According to DFT-r2SCAN, Rb2Sr2IrO6 (C2/m) has a net magnetic moment of 0.0 μB per atom.